Simulation summary

Q: What does PW6B95-D3(BJ)//ωB97X-D3(BJ) give for the gas-phase protolysis Si(CH3)4 + HBr → SiBr(CH3)3 + CH4 (remark: the same calculation in ωB97M-V missed its lab check on activation energies)?
A: The enthalpy of the singlet transition state relative to the separated reactants at 298 K is 130.5 kJ mol⁻¹.

Q: What does r2SCAN give for Mn substituting for Al at the coincidence interface of RuAl(110) with Si-terminated 3C-SiC(111) (substituting on the most compressed Al site, one solute atom per 1.64 nm², matched at 13:20 surface cells, rotated by 16.1°, SiC strained by 0.8% and -1.3%) (remark: not checked against measurements; an idealized interface, with no sites tried inside the SiC)?
A: The segregation energy E_seg (zero: solute substituting in bulk RuAl, negative: bound) is 0.07 eV.

Q: What does B3LYP-D4/C-PCM give for the 2nd intermediate of Si-Ge scission in SiGe wet etching (etchant HF, water solvent, cluster model SiF3-Ge(SiH3)3) (3 further explicit waters, etchant at 1 mol/L, associative path; at this point: with the bond broken and a new group on the center)?
A: The length of the Si–Ge bond to the leaving group is 4.138 Å.

Task: estimate the binary-encounter-Bethe (BEB) theory on G0W0 levels//ωB97X-D3(BJ) result for gaseous CF3O (name: trifluoromethoxy radical) (remark: not checked against measurements).
Answer: electron impact energy at maximum σ_ion 119 eV

Q: What does RPBE give for a single Mo adatom on Pt(111) under 3% of biaxial compression (remark: not checked against measurements; functionals disagree on its spin)?
A: The hopping diffusion barrier E_hop along the lowest-barrier direction is 0.133 eV.

Task: estimate the r2SCAN+rVV10 result for the Pt(111)/Pca2_1-Hf0.5Zr0.5O2(111)/Pt(111) junction in short circuit (6 cation planes thick, ordered alloy, fcc Pt strained to fit the film, abrupt single-domain model, polarization counted from cubic fluorite, with Nb in place of all the outermost cations and 1/2 O added for each outermost cation at its top interface, at the bottom electrode) (remark: this method missed its lab check; an electrode reconstructed; rough, as the potential in the film isn't linear; includes any change in the interface's bonding).
Answer: switching-induced shift of the electron injection barrier (P away from minus toward the electrode) 0.07 eV and effective screening length λ_eff 0.010 Å

Q: What does r2SCAN+rVV10 give for one Ar atom in a-SiOₓ (x = 1.5, Si44O66 model) (at one cell's bottleneck, in a ring of 8 Si and 7 O atoms, centred 2.11 Å from the nearest atom of the undisturbed glass, closest contact Ar to O 2.58 Å, at the transition state) (remark: the glass is a bond-switching model)?
A: The Ar Bader charge is -0.01 e, the max. atomic displ. (host atoms) is 0.55 Å and the distortion energy of the glass matrix is 0.56 eV.

Q: What does optB88-vdW//rev-vdW-DF2 give for Si2H6* → SiH3SiH2* + H* on I-precovered, Si-terminated tetragonal MoSi2(112) (5.6 I/nm²) (simulation cell of 1.24 nm² in the surface plane) (remark: the same calculation in rev-vdW-DF2 missed its lab check on clean surfaces' barriers; the surface itself rearranges; the barrier may be far too high, as the path may not begin at the reactant's lowest pose; the layer rearranges into a higher form than its reference, and a lower one may exist; the search may have missed a lower arrangement of the layer)?
A: The activation energy from the adsorbed reactant is 0.95 eV.